Simulation summary

Compound	Space group	Theory	Result
Mg3Pd4Ag	No. 166	DFT-r2SCAN	PDOS(E_F) of palladium 4d orbitals per eV per atom of Pd 0.23; PDOS(E_F) of silver 4d orbitals per eV per atom of Ag 0.045
MgTiPt2	No. 123	DFT-r2SCAN	PDOS(E_F) of titanium 3d orbitals per eV per atom of Ti 0.81; PDOS(E_F) of platinum 5d orbitals per eV per atom of Pt 0.18